4H-SiC(11-20) with 7.5 HCl nm⁻² adsorbed on the initially clean surface (surface unit cell of 1.07 nm²) was studied in r²SCAN+rVV10 (remark: from a provisional projection), where its mean ICOHP of the intact back bonds to C before the modification (surface Si bonded to 1 Cl of the added atoms) equals -8.54 eV and its mean ICOHP of the intact back bonds to C after the modification (surface Si bonded to 1 Cl of the added atoms) equals -7.25 eV.